Relaxed structures from a DFT study of Pt on Si's site next to interstitial Li in Si (Fd-3m)

They can include metastable forms and reference structures, such as a clean host or a free molecule. Learned potentials proposed many of the starting structures, and made any amorphous part.

A periodic cell (LiPtSi215, charge -1, net moment 2 μB), relaxed in HSE06:
217
Lattice="16.3327 0 0 0 0 16.3327 0 -16.3327 0" pbc="T T T"
Si 6.137 -15.653 0.671
Si 11.57 -15.656 0.666
Si 0.714 -15.63 0.714
Si 3.406 -12.931 0.676
Si 8.852 -12.935 0.672
Si 14.282 -12.936 0.67
Si 0.68 -10.215 0.677
Si 6.124 -10.213 0.678
Si 11.568 -10.214 0.676
Si 3.404 -7.488 0.68
Si 8.841 -7.495 0.681
Si 14.293 -7.494 0.682
Si 0.685 -4.766 0.683
Si 6.127 -4.763 0.68
Si 3.408 -2.042 0.678
Si 8.846 -2.037 0.682
Si 14.295 -2.049 0.694
Si 11.538 -4.839 0.756
Si 4.769 -14.294 2.032
Si 10.213 -14.298 2.034
Si 15.646 -14.283 2.044
Si 2.044 -11.572 2.039
Si 7.488 -11.574 2.035
Si 12.931 -11.572 2.039
Si 10.208 -8.853 2.04
Si 15.655 -8.853 2.041
Si 4.766 -8.849 2.041
Si 2.044 -6.128 2.045
Si 7.486 -6.126 2.042
Si 4.765 -3.404 2.043
Si 15.659 -3.407 2.048
Si 7.482 -0.685 2.045
Si 12.925 -0.677 2.038
Si 12.938 -6.162 2.079
Si 10.197 -3.402 2.054
Si 2.056 -0.686 2.054
Si 3.412 -15.651 3.404
Si 8.847 -15.653 3.399
Si 14.291 -15.655 3.403
Si 0.682 -12.928 3.403
Si 6.124 -12.931 3.397
Si 11.568 -12.932 3.398
Si 3.402 -10.209 3.401
Si 8.845 -10.211 3.399
Si 14.29 -10.21 3.402
Si 0.68 -7.487 3.404
Si 6.125 -7.486 3.403
Si 11.564 -7.504 3.42
Si 3.404 -4.763 3.405
Si 8.841 -4.765 3.412
Si 14.292 -4.766 3.411
Si 0.685 -2.043 3.41
Si 6.121 -2.041 3.407
Si 11.57 -2.042 3.405
Si 2.044 -14.292 4.761
Si 7.483 -14.291 4.758
Si 12.929 -14.291 4.763
Si 4.765 -11.57 4.762
Si 10.207 -11.569 4.759
Si 15.653 -11.569 4.763
Si 2.042 -8.848 4.764
Si 7.488 -8.847 4.763
Si 12.933 -8.849 4.765
Si 4.766 -6.124 4.766
Si 10.208 -6.123 4.769
Si 15.655 -6.125 4.77
Si 2.046 -3.403 4.771
Si 7.484 -3.4 4.77
Si 12.931 -3.401 4.769
Si 4.76 -0.681 4.766
Si 10.208 -0.678 4.765
Si 15.653 -0.68 4.767
Si 6.117 -15.65 6.118
Si 0.683 -15.65 6.125
Si 11.568 -15.65 6.127
Si 3.402 -12.929 6.124
Si 8.843 -12.929 6.118
Si 14.291 -12.929 6.123
Si 0.679 -10.208 6.125
Si 6.125 -10.207 6.124
Si 11.566 -10.194 6.111
Si 3.402 -7.485 6.126
Si 8.845 -7.482 6.128
Si 14.29 -7.485 6.127
Si 0.68 -4.761 6.131
Si 6.124 -4.761 6.129
Si 11.568 -4.759 6.131
Si 3.404 -2.039 6.132
Si 8.847 -2.039 6.129
Si 14.29 -2.037 6.13
Si 4.761 -14.29 7.485
Si 10.202 -14.283 7.48
Si 15.65 -14.295 7.487
Si 2.04 -11.569 7.486
Si 7.485 -11.568 7.485
Si 12.929 -11.541 7.457
Si 4.765 -8.845 7.486
Si 10.207 -8.842 7.485
Si 15.653 -8.846 7.486
Si 2.044 -6.122 7.489
Si 7.488 -6.118 7.491
Si 12.931 -6.122 7.489
Si 4.77 -3.398 7.493
Si 10.216 -3.391 7.496
Si 15.651 -3.399 7.492
Si 2.039 -0.681 7.49
Si 7.475 -0.673 7.475
Si 12.93 -0.675 7.492
Si 3.401 -15.651 8.85
Si 8.835 -15.652 8.83
Si 0.678 -12.931 8.847
Si 6.122 -12.929 8.846
Si 11.565 -12.883 8.8
Si 3.402 -10.207 8.846
Si 8.843 -10.201 8.845
Si 14.291 -10.206 8.845
Si 0.682 -7.486 8.845
Si 6.124 -7.48 8.848
Si 11.568 -7.481 8.849
Si 3.406 -4.759 8.848
Si 14.285 -15.642 8.855
Si 8.852 -4.756 8.852
Si 14.282 -4.753 8.853
Si 0.667 -2.028 8.855
Si 6.135 -2.038 8.854
Si 11.568 -2.027 8.864
Si 12.909 -14.229 10.145
Si 2.035 -14.295 10.212
Si 7.488 -14.285 10.202
Si 4.761 -11.568 10.207
Si 10.202 -11.563 10.2
Si 15.65 -11.57 10.211
Si 2.044 -8.844 10.208
Si 7.483 -8.841 10.208
Si 12.929 -8.846 10.208
Si 4.769 -6.115 10.211
Si 10.213 -6.117 10.214
Si 15.646 -6.128 10.2
Si 2.043 -3.392 10.201
Si 7.511 -3.384 10.224
Si 12.94 -3.381 10.228
Si 4.767 -0.677 10.211
Si 15.621 -0.691 10.23
Si 10.22 -0.629 10.201
Si 11.602 -15.575 11.492
Si 0.714 -4.798 11.547
Si 0.66 -15.651 11.567
Si 6.135 -15.652 11.569
Si 3.401 -12.933 11.568
Si 8.835 -12.913 11.569
Si 14.285 -12.938 11.558
Si 0.683 -10.208 11.566
Si 6.117 -10.201 11.567
Si 11.568 -10.21 11.567
Si 3.412 -7.487 11.568
Si 8.847 -7.482 11.569
Si 14.291 -7.486 11.572
Si 6.137 -4.755 11.569
Si 11.57 -4.749 11.573
Si 3.402 -2.038 11.572
Si 8.892 -2.021 11.576
Si 14.225 -1.983 11.621
Si 4.767 -14.294 12.927
Si 10.22 -14.284 12.879
Si 15.621 -14.314 12.941
Si 2.039 -11.573 12.93
Si 7.475 -11.558 12.922
Si 12.93 -11.576 12.925
Si 15.653 -8.85 12.929
Si 4.76 -8.849 12.93
Si 10.208 -8.848 12.928
Si 2.056 -6.137 12.936
Si 7.482 -6.129 12.934
Si 12.925 -6.122 12.927
Si 4.77 -3.398 12.93
Si 15.676 -3.431 12.858
Si 2.031 -0.675 12.925
Si 7.505 -0.679 12.928
Pt 12.781 -0.66 12.909
Si 10.232 -3.396 12.96
Si 14.225 -15.704 14.232
Si 3.402 -15.656 14.288
Si 8.892 -15.659 14.271
Si 0.667 -12.938 14.278
Si 6.135 -12.937 14.288
Si 11.568 -12.947 14.276
Si 3.404 -10.215 14.288
Si 8.847 -10.212 14.288
Si 14.29 -10.214 14.287
Si 0.685 -7.493 14.292
Si 6.121 -7.491 14.29
Si 11.57 -7.488 14.291
Si 3.408 -4.761 14.291
Si 8.846 -4.766 14.286
Si 14.295 -4.777 14.298
Si 11.62 -2.091 14.341
Li 14.252 -2.05 14.3
Si 0.678 -2.043 14.293
Si 6.136 -2.038 14.288
Si 2.043 -14.284 15.642
Si 7.511 -14.307 15.633
Si 12.94 -14.312 15.63
Si 4.77 -11.576 15.647
Si 10.216 -11.579 15.64
Si 15.651 -11.575 15.649
Si 7.484 -8.853 15.65
Si 4.77 -0.681 15.648
Si 10.232 -0.711 15.645
Si 2.046 -8.854 15.653
Si 12.931 -8.852 15.65
Si 4.765 -6.126 15.654
Si 10.197 -6.137 15.651
Si 15.659 -6.131 15.656
Si 12.869 -3.497 15.746
Si 2.041 -3.403 15.652
Si 7.491 -3.404 15.653
Si 15.676 -0.608 15.681

A periodic cell (LiPtSi215, net moment 1 μB), relaxed in HSE06:
217
Lattice="16.3327 0 0 0 0 16.3327 0 -16.3327 0" pbc="T T T"
Si 11.561 -15.662 0.681
Si 0.683 -15.644 0.678
Si 6.13 -15.65 0.666
Si 3.469 -12.928 0.709
Si 8.846 -12.929 0.678
Si 14.276 -12.945 0.69
Si 6.145 -10.195 0.7
Si 11.564 -10.209 0.68
Si 3.385 -7.534 0.673
Si 8.848 -7.485 0.675
Si 14.274 -7.476 0.681
Si 0.683 -4.772 0.678
Si 6.108 -4.797 0.659
Si 11.565 -4.756 0.678
Si 3.403 -2.047 0.673
Si 8.836 -2.05 0.673
Si 14.295 -2.042 0.68
Si 0.549 -10.176 0.812
Si 10.203 -14.296 2.038
Si 15.648 -14.298 2.045
Si 12.918 -11.572 2.046
Si 4.768 -8.846 2.05
Si 10.206 -8.845 2.04
Si 2.042 -6.137 2.035
Si 7.483 -6.129 2.035
Si 12.92 -6.115 2.043
Si 4.762 -3.419 2.026
Si 10.203 -3.4 2.038
Si 15.655 -3.407 2.039
Si 2.043 -0.683 2.033
Si 7.483 -0.682 2.034
Si 12.929 -0.685 2.041
Si 4.792 -14.313 2.068
Si 2.031 -11.575 2.075
Si 7.499 -11.569 2.05
Si 15.559 -8.81 2.135
Si 3.396 -15.661 3.407
Si 8.844 -15.657 3.399
Si 14.288 -15.658 3.406
Si 0.671 -12.945 3.418
Si 6.136 -12.924 3.412
Si 11.562 -12.937 3.403
Si 3.406 -10.203 3.411
Si 8.853 -10.205 3.408
Si 14.245 -10.22 3.449
Si 0.68 -7.476 3.419
Si 6.125 -7.482 3.407
Si 11.565 -7.484 3.402
Si 3.4 -4.768 3.398
Si 8.842 -4.763 3.396
Si 14.291 -4.762 3.403
Si 0.681 -2.042 3.399
Si 6.12 -2.049 3.388
Si 11.567 -2.044 3.402
Si 2.041 -14.3 4.773
Si 7.489 -14.298 4.766
Si 12.929 -14.293 4.765
Si 4.763 -11.572 4.769
Si 10.209 -11.57 4.765
Si 15.648 -11.572 4.775
Si 2.04 -8.846 4.771
Si 7.487 -8.845 4.764
Si 12.909 -8.84 4.784
Si 4.764 -6.119 4.764
Si 10.205 -6.121 4.759
Si 15.651 -6.115 4.773
Si 2.043 -3.4 4.762
Si 7.485 -3.399 4.756
Si 12.929 -3.403 4.764
Si 4.765 -0.69 4.759
Si 10.208 -0.681 4.763
Si 15.653 -0.685 4.765
Si 0.68 -15.662 6.133
Si 6.125 -15.661 6.12
Si 11.569 -15.654 6.125
Si 3.403 -12.936 6.128
Si 8.848 -12.934 6.122
Si 14.291 -12.937 6.132
Si 0.681 -10.209 6.129
Si 6.127 -10.207 6.123
Si 11.567 -10.211 6.126
Si 3.405 -7.482 6.125
Si 8.849 -7.483 6.121
Si 14.292 -7.484 6.129
Si 0.683 -4.756 6.129
Si 6.125 -4.755 6.121
Si 11.57 -4.765 6.124
Si 3.403 -2.04 6.128
Si 8.847 -2.043 6.122
Si 14.292 -2.044 6.127
Si 4.767 -14.3 7.482
Si 10.208 -14.293 7.486
Si 15.655 -14.296 7.491
Si 2.045 -11.57 7.486
Si 7.49 -11.571 7.48
Si 12.928 -11.57 7.485
Si 4.768 -8.844 7.482
Si 10.224 -8.842 7.469
Si 15.654 -8.845 7.487
Si 2.044 -6.12 7.486
Si 7.488 -6.116 7.477
Si 12.935 -6.121 7.489
Si 4.766 -3.397 7.487
Si 10.21 -3.402 7.484
Si 15.655 -3.4 7.491
Si 2.045 -0.68 7.499
Si 7.487 -0.683 7.486
Si 12.931 -0.681 7.486
Si 8.847 -15.654 8.847
Si 0.682 -12.929 8.848
Si 6.127 -12.937 8.837
Si 11.571 -12.934 8.846
Si 3.408 -10.208 8.841
Si 8.884 -10.212 8.81
Si 14.285 -10.205 8.841
Si 0.686 -7.486 8.845
Si 6.135 -7.481 8.834
Si 11.573 -7.483 8.845
Si 3.41 -4.764 8.847
Si 8.848 -4.76 8.846
Si 11.571 -2.043 8.847
Si 14.295 -15.658 8.85
Si 3.403 -15.641 8.861
Si 14.298 -4.763 8.851
Si 0.688 -2.05 8.857
Si 6.124 -2.037 8.852
Si 7.552 -8.833 10.142
Si 2.053 -14.26 10.227
Si 7.487 -14.291 10.207
Si 12.928 -14.298 10.205
Si 4.78 -11.565 10.193
Si 10.214 -11.571 10.204
Si 15.643 -11.569 10.194
Si 2.049 -8.846 10.203
Si 12.93 -8.845 10.207
Si 4.768 -6.131 10.204
Si 10.217 -6.116 10.206
Si 15.658 -6.129 10.211
Si 2.047 -3.416 10.22
Si 7.484 -3.402 10.209
Si 12.938 -3.399 10.209
Si 4.763 -0.674 10.217
Si 10.208 -0.683 10.207
Si 15.66 -0.683 10.211
Si 0.661 -10.195 11.549
Si 6.232 -10.215 11.462
Si 11.573 -15.661 11.569
Si 0.695 -15.65 11.564
Si 6.117 -15.635 11.577
Si 3.4 -12.865 11.598
Si 8.857 -12.937 11.566
Si 14.282 -12.924 11.558
Si 11.57 -10.207 11.567
Si 3.445 -7.532 11.569
Si 8.859 -7.481 11.559
Si 14.287 -7.482 11.569
Si 0.702 -4.797 11.586
Si 6.127 -4.771 11.566
Si 11.573 -4.755 11.569
Si 3.406 -2.045 11.574
Si 8.842 -2.037 11.57
Si 14.306 -2.049 11.574
Si 4.876 -8.951 12.819
Si 4.76 -14.252 12.933
Si 10.211 -14.3 12.927
Si 15.626 -14.314 12.902
Si 7.501 -11.565 12.913
Si 12.925 -11.572 12.931
Si 2.063 -11.441 12.949
Si 10.211 -8.844 12.926
Si 15.644 -8.846 12.925
Si 2.067 -6.183 12.939
Si 7.49 -6.131 12.926
Si 12.93 -6.119 12.93
Si 4.763 -3.416 12.931
Si 10.206 -3.397 12.928
Si 15.667 -3.419 12.932
Si 2.047 -0.677 12.935
Si 7.477 -0.674 12.93
Si 12.935 -0.69 12.929
Si 0.652 -12.929 14.225
Si 6.126 -7.531 14.249
Si 14.287 -15.661 14.297
Si 3.409 -15.634 14.285
Si 8.833 -15.641 14.29
Si 6.095 -12.865 14.294
Si 11.566 -12.936 14.29
Si 8.852 -10.208 14.286
Si 14.283 -10.203 14.287
Pt 3.413 -10.032 14.28
Si 0.689 -7.534 14.308
Si 11.568 -7.482 14.289
Si 3.405 -4.79 14.289
Si 8.847 -4.764 14.284
Si 14.296 -4.768 14.294
Si 0.688 -2.047 14.291
Si 6.119 -2.045 14.288
Si 11.566 -2.04 14.291
Si 2.044 -14.275 15.65
Si 7.467 -14.259 15.641
Si 10.208 -11.57 15.649
Si 4.745 -11.441 15.631
Si 7.491 -8.846 15.645
Si 4.755 -6.183 15.627
Si 10.207 -6.12 15.65
Si 2.047 -3.417 15.647
Si 7.474 -3.416 15.647
Si 4.759 -0.677 15.646
Si 10.194 -0.68 15.648
Si 12.92 -14.3 15.653
Si 15.619 -11.575 15.662
Li 2.018 -11.535 15.676
Si 1.946 -8.942 15.748
Si 12.923 -8.846 15.653
Si 15.659 -6.138 15.652
Si 12.932 -3.4 15.651
Si 15.66 -0.683 15.651

A periodic cell (LiPtSi215, charge +1), relaxed in HSE06:
217
Lattice="16.3327 0 0 0 0 16.3327 0 -16.3327 0" pbc="T T T"
Si 6.105 -10.177 0.639
Si 3.435 -7.502 0.641
Si 0.666 -15.671 0.698
Si 6.129 -15.655 0.67
Si 11.559 -15.651 0.686
Si 3.441 -12.95 0.686
Si 8.84 -12.92 0.676
Si 14.274 -12.944 0.698
Si 0.665 -10.168 0.684
Si 11.567 -10.207 0.686
Si 8.866 -7.475 0.694
Si 14.289 -7.482 0.67
Si 0.69 -4.77 0.676
Si 11.577 -4.762 0.685
Si 6.137 -4.744 0.695
Si 14.292 -2.052 0.687
Si 3.404 -2.044 0.686
Si 8.849 -2.034 0.685
Si 10.197 -14.287 2.043
Si 2.038 -11.573 2.048
Si 7.469 -11.557 2.017
Si 12.92 -11.571 2.049
Si 4.772 -8.838 2.04
Si 2.054 -6.14 2.018
Si 7.493 -6.118 2.046
Si 12.935 -6.123 2.046
Si 10.211 -3.4 2.042
Si 15.656 -3.413 2.043
Si 2.04 -0.692 2.049
Si 7.488 -0.676 2.046
Si 12.927 -0.684 2.041
Si 4.792 -14.311 2.06
Si 15.646 -14.298 2.05
Si 10.216 -8.842 2.051
Si 15.634 -8.819 2.058
Si 4.768 -3.394 2.052
Si 3.391 -15.653 3.407
Si 14.284 -15.659 3.408
Si 8.842 -15.646 3.408
Si 0.675 -12.936 3.407
Si 6.127 -12.912 3.402
Si 11.557 -12.93 3.409
Si 3.409 -10.202 3.396
Si 8.835 -10.201 3.393
Si 14.292 -10.219 3.406
Si 0.699 -7.484 3.401
Si 6.131 -7.48 3.406
Si 11.579 -7.485 3.41
Si 3.41 -4.775 3.394
Si 8.852 -4.759 3.407
Si 14.298 -4.769 3.408
Si 0.681 -2.054 3.409
Si 6.126 -2.031 3.411
Si 11.569 -2.041 3.405
Si 2.041 -14.287 4.771
Si 7.481 -14.282 4.765
Si 12.924 -14.292 4.765
Si 4.759 -11.564 4.767
Si 10.193 -11.565 4.762
Si 15.656 -11.57 4.771
Si 2.047 -8.851 4.767
Si 7.485 -8.844 4.767
Si 12.939 -8.846 4.77
Si 4.767 -6.126 4.767
Si 10.213 -6.122 4.766
Si 15.661 -6.13 4.765
Si 2.045 -3.418 4.762
Si 7.489 -3.398 4.766
Si 12.932 -3.404 4.763
Si 4.765 -0.672 4.77
Si 10.207 -0.679 4.763
Si 15.651 -0.687 4.765
Si 0.678 -15.655 6.124
Si 11.565 -15.652 6.126
Si 6.119 -15.637 6.132
Si 3.402 -12.925 6.131
Si 8.835 -12.922 6.131
Si 14.288 -12.933 6.124
Si 0.685 -10.209 6.131
Si 6.122 -10.204 6.13
Si 11.565 -10.208 6.122
Si 3.407 -7.489 6.13
Si 8.85 -7.483 6.125
Si 14.306 -7.492 6.132
Si 0.689 -4.776 6.131
Si 6.128 -4.761 6.124
Si 11.574 -4.763 6.126
Si 3.403 -2.046 6.121
Si 8.847 -2.037 6.126
Si 14.291 -2.046 6.126
Si 4.76 -14.278 7.501
Si 10.199 -14.289 7.481
Si 15.648 -14.295 7.484
Si 2.044 -11.567 7.496
Si 7.474 -11.563 7.5
Si 12.927 -11.571 7.483
Si 15.665 -8.851 7.501
Si 4.764 -8.847 7.497
Si 10.207 -8.844 7.487
Si 2.048 -6.136 7.5
Si 7.49 -6.121 7.485
Si 12.938 -6.127 7.482
Si 4.767 -3.403 7.486
Si 10.21 -3.4 7.485
Si 15.655 -3.412 7.481
Si 2.04 -0.684 7.482
Si 7.484 -0.672 7.482
Si 12.927 -0.683 7.484
Si 3.399 -15.653 8.847
Si 14.287 -15.656 8.845
Si 8.841 -15.646 8.846
Si 0.677 -12.934 8.845
Si 11.559 -12.928 8.839
Si 14.292 -10.212 8.849
Si 6.13 -7.481 8.849
Si 11.576 -7.486 8.841
Si 8.851 -4.76 8.846
Si 14.298 -4.77 8.846
Si 0.682 -2.051 8.839
Si 6.125 -2.035 8.841
Si 11.569 -2.042 8.848
Si 6.11 -12.912 8.876
Si 3.404 -10.207 8.863
Si 8.842 -10.201 8.853
Si 0.699 -7.501 8.876
Si 3.409 -4.767 8.851
Si 2.028 -14.296 10.208
Si 7.481 -14.284 10.212
Si 12.913 -14.296 10.196
Si 10.205 -11.565 10.206
Si 15.651 -11.582 10.211
Si 7.484 -8.833 10.219
Si 12.932 -8.849 10.205
Si 4.777 -6.122 10.216
Si 10.219 -6.122 10.2
Si 15.659 -6.129 10.212
Si 2.045 -3.405 10.205
Si 7.49 -3.391 10.2
Si 12.933 -3.408 10.203
Si 4.762 -0.679 10.205
Si 10.203 -0.677 10.203
Si 15.646 -0.698 10.195
Si 4.75 -11.546 10.254
Si 2.065 -8.861 10.254
Si 0.674 -15.678 11.556
Si 6.124 -15.654 11.565
Si 11.559 -15.654 11.568
Si 3.383 -12.936 11.591
Si 8.846 -12.924 11.568
Si 14.267 -12.936 11.557
Si 0.681 -10.228 11.595
Si 6.115 -10.174 11.61
Si 11.568 -10.206 11.566
Si 3.437 -7.489 11.605
Si 8.862 -7.474 11.566
Si 14.291 -7.487 11.566
Si 0.686 -4.763 11.567
Si 11.575 -4.763 11.568
Si 6.137 -4.748 11.565
Si 14.288 -2.051 11.568
Si 3.405 -2.043 11.565
Si 8.849 -2.036 11.568
Si 15.542 -14.402 12.884
Si 4.755 -14.299 12.924
Si 10.203 -14.287 12.929
Si 7.493 -11.55 12.925
Si 12.921 -11.573 12.928
Si 15.647 -8.856 12.925
Si 10.214 -8.841 12.928
Si 2.06 -6.115 12.924
Si 7.558 -6.052 12.915
Si 12.935 -6.127 12.929
Si 4.77 -3.396 12.928
Si 10.224 -3.387 12.925
Si 15.656 -3.407 12.929
Si 2.037 -0.691 12.928
Si 7.484 -0.677 12.929
Si 12.903 -0.707 12.922
Si 1.911 -11.708 12.997
Si 4.883 -8.719 13.052
Pt 3.397 -10.216 14.062
Si 3.403 -15.663 14.285
Si 14.236 -15.708 14.304
Si 8.832 -15.637 14.287
Si 0.525 -13.087 14.255
Si 6.099 -12.902 14.256
Si 11.563 -12.93 14.293
Si 8.855 -10.198 14.293
Si 14.281 -10.208 14.285
Si 0.711 -7.51 14.256
Si 11.572 -7.483 14.291
Si 6.245 -7.365 14.309
Si 3.413 -4.755 14.293
Si 14.306 -4.778 14.287
Si 8.886 -4.724 14.298
Si 0.68 -2.048 14.293
Si 6.128 -2.038 14.291
Si 11.565 -2.046 14.296
Li 1.985 -11.627 15.589
Si 4.715 -11.486 15.573
Si 2.132 -8.891 15.572
Si 2.024 -14.331 15.653
Si 7.465 -14.265 15.652
Si 12.916 -14.296 15.654
Si 10.208 -11.564 15.653
Si 15.614 -11.586 15.653
Si 7.513 -8.821 15.653
Si 12.926 -8.85 15.653
Si 4.791 -6.095 15.653
Si 10.219 -6.117 15.655
Si 15.679 -6.145 15.652
Si 2.047 -3.402 15.653
Si 7.494 -3.391 15.655
Si 12.939 -3.411 15.652
Si 4.761 -0.685 15.653
Si 10.2 -0.671 15.652
Si 15.646 -0.695 15.654

A periodic cell (LiPtSi215, charge +1), relaxed in HSE06:
217
Lattice="16.3327 0 0 0 0 16.3327 0 -16.3327 0" pbc="T T T"
Si 0.675 -15.657 0.686
Si 6.126 -15.651 0.662
Si 11.557 -15.659 0.68
Si 3.442 -12.935 0.697
Si 8.841 -12.926 0.67
Si 14.272 -12.948 0.695
Si 6.1 -10.173 0.65
Si 11.563 -10.21 0.681
Si 3.383 -7.512 0.681
Si 8.847 -7.484 0.675
Si 14.266 -7.474 0.687
Si 0.677 -4.762 0.684
Si 6.109 -4.793 0.662
Si 11.559 -4.756 0.679
Si 3.402 -2.048 0.676
Si 8.835 -2.048 0.672
Si 14.288 -2.041 0.683
Si 0.524 -10.173 0.836
Si 10.197 -14.293 2.037
Si 15.646 -14.3 2.048
Si 7.465 -11.569 2.015
Si 12.916 -11.571 2.047
Si 4.755 -8.842 2.047
Si 10.203 -8.846 2.038
Si 2.029 -6.128 2.043
Si 7.481 -6.129 2.034
Si 12.913 -6.112 2.047
Si 4.76 -3.418 2.029
Si 10.199 -3.398 2.039
Si 15.648 -3.402 2.046
Si 2.041 -0.688 2.038
Si 7.481 -0.682 2.033
Si 12.924 -0.682 2.043
Si 4.792 -14.309 2.06
Si 2.024 -11.57 2.08
Si 15.541 -8.801 2.152
Si 3.391 -15.656 3.402
Si 8.842 -15.657 3.396
Si 14.284 -15.658 3.409
Si 0.666 -12.948 3.42
Si 6.129 -12.92 3.405
Si 11.559 -12.936 3.402
Si 3.402 -10.202 3.412
Si 8.832 -10.204 3.387
Si 0.674 -7.474 3.427
Si 6.124 -7.483 3.403
Si 11.56 -7.485 3.405
Si 3.398 -4.766 3.402
Si 8.841 -4.763 3.396
Si 14.287 -4.762 3.407
Si 0.678 -2.041 3.406
Si 6.119 -2.049 3.388
Si 11.565 -2.043 3.402
Si 14.236 -10.222 3.458
Si 2.039 -14.299 4.774
Si 7.488 -14.296 4.759
Si 12.927 -14.29 4.767
Si 4.761 -11.57 4.768
Si 10.199 -11.569 4.754
Si 15.646 -11.571 4.777
Si 2.038 -8.845 4.773
Si 7.484 -8.846 4.759
Si 12.903 -8.839 4.791
Si 4.762 -6.122 4.762
Si 10.203 -6.12 4.76
Si 15.647 -6.113 4.78
Si 2.04 -3.401 4.766
Si 7.484 -3.399 4.755
Si 12.927 -3.401 4.766
Si 4.764 -0.687 4.755
Si 10.207 -0.68 4.761
Si 15.651 -0.682 4.77
Si 0.681 -15.659 6.136
Si 6.125 -15.66 6.115
Si 11.569 -15.654 6.124
Si 3.404 -12.936 6.127
Si 8.849 -12.935 6.117
Si 14.292 -12.936 6.135
Si 0.68 -10.21 6.131
Si 6.128 -10.208 6.121
Si 11.564 -10.213 6.129
Si 3.405 -7.483 6.126
Si 8.848 -7.485 6.118
Si 14.289 -7.485 6.134
Si 0.682 -4.756 6.134
Si 6.125 -4.758 6.117
Si 11.569 -4.765 6.125
Si 3.403 -2.039 6.128
Si 8.847 -2.044 6.12
Si 14.291 -2.043 6.129
Si 4.768 -14.301 7.478
Si 10.211 -14.292 7.482
Si 15.656 -14.293 7.496
Si 2.047 -11.57 7.485
Si 7.493 -11.572 7.475
Si 12.939 -11.569 7.494
Si 4.769 -8.845 7.48
Si 10.224 -8.842 7.469
Si 15.656 -8.846 7.491
Si 2.045 -6.122 7.488
Si 7.489 -6.117 7.474
Si 12.934 -6.12 7.491
Si 4.767 -3.403 7.486
Si 10.21 -3.402 7.483
Si 15.655 -3.398 7.494
Si 2.045 -0.679 7.5
Si 7.488 -0.683 7.48
Si 12.932 -0.68 7.487
Si 8.852 -15.656 8.841
Si 6.136 -12.944 8.828
Si 11.577 -12.935 8.844
Si 3.412 -10.21 8.839
Si 8.886 -10.215 8.807
Si 0.686 -7.485 8.847
Si 6.137 -7.483 8.832
Si 11.575 -7.485 8.845
Si 8.85 -4.763 8.843
Si 6.128 -2.041 8.844
Si 11.574 -2.044 8.846
Si 14.298 -15.657 8.851
Si 3.41 -15.643 8.859
Si 0.69 -12.926 8.853
Si 14.306 -10.204 8.861
Si 3.41 -4.769 8.851
Si 14.298 -4.763 8.853
Si 0.689 -2.049 8.859
Si 7.558 -8.832 10.136
Si 2.053 -14.266 10.225
Si 7.492 -14.296 10.201
Si 12.935 -14.296 10.205
Si 4.79 -11.569 10.181
Si 10.219 -11.572 10.2
Si 15.678 -11.569 10.228
Si 2.061 -8.842 10.2
Si 12.934 -8.846 10.209
Si 4.777 -6.134 10.207
Si 10.22 -6.117 10.204
Si 15.659 -6.129 10.212
Si 2.048 -3.417 10.219
Si 7.489 -3.402 10.204
Si 12.939 -3.399 10.21
Si 4.766 -0.684 10.209
Si 10.213 -0.683 10.205
Si 15.661 -0.682 10.212
Si 6.245 -10.225 11.45
Si 0.699 -15.651 11.567
Si 6.131 -15.655 11.563
Si 11.579 -15.66 11.568
Si 3.434 -12.889 11.588
Si 8.866 -12.944 11.557
Si 14.288 -12.92 11.565
Si 0.709 -10.173 11.594
Si 11.572 -10.208 11.566
Si 3.437 -7.525 11.576
Si 8.862 -7.482 11.556
Si 14.29 -7.482 11.569
Si 0.699 -4.793 11.584
Si 6.13 -4.766 11.564
Si 11.576 -4.758 11.568
Si 3.407 -2.047 11.572
Si 8.849 -2.041 11.566
Si 14.306 -2.049 11.575
Si 4.889 -8.967 12.81
Si 4.772 -14.289 12.921
Si 10.216 -14.301 12.925
Si 15.632 -14.309 12.902
Si 7.514 -11.57 12.903
Si 12.925 -11.57 12.933
Si 10.214 -8.845 12.924
Si 15.645 -8.841 12.938
Si 2.065 -6.171 12.944
Si 7.488 -6.133 12.916
Si 12.931 -6.122 12.931
Si 4.764 -3.414 12.929
Si 10.208 -3.403 12.927
Si 15.665 -3.418 12.933
Si 2.047 -0.684 12.934
Si 7.484 -0.684 12.927
Si 12.938 -0.687 12.929
Si 2.125 -11.491 12.978
Si 14.291 -15.657 14.303
Si 3.409 -15.646 14.285
Si 8.835 -15.644 14.283
Si 0.661 -12.936 14.253
Si 6.108 -12.89 14.259
Si 11.567 -12.936 14.29
Si 8.855 -10.21 14.281
Si 14.28 -10.202 14.291
Pt 3.395 -9.98 14.297
Si 0.676 -7.51 14.31
Si 6.121 -7.523 14.256
Si 11.568 -7.482 14.289
Si 3.404 -4.78 14.29
Si 8.844 -4.768 14.284
Si 14.291 -4.765 14.295
Si 0.685 -2.048 14.292
Si 6.122 -2.047 14.286
Si 11.565 -2.039 14.291
Si 7.47 -14.267 15.64
Si 10.209 -11.57 15.647
Si 4.718 -11.49 15.565
Si 7.494 -8.842 15.633
Si 4.75 -6.171 15.629
Si 10.206 -6.122 15.648
Si 2.044 -3.413 15.65
Si 7.474 -3.417 15.646
Si 4.759 -0.684 15.647
Si 10.193 -0.679 15.648
Si 2.038 -14.298 15.655
Si 12.919 -14.299 15.654
Si 15.612 -11.571 15.67
Li 1.984 -11.507 15.709
Si 12.92 -8.845 15.656
Si 15.649 -6.127 15.665
Si 12.927 -3.4 15.654
Si 15.656 -0.688 15.653
Si 1.905 -8.916 15.784
